First-principles data

| formula | symmetry | case | functional | ionisation energy [eV] |
|---|---|---|---|---|
| defect chalcopyrite CdAl2Se4 | I-4 | (100) surface | r²SCAN+rVV10 | 6.2 |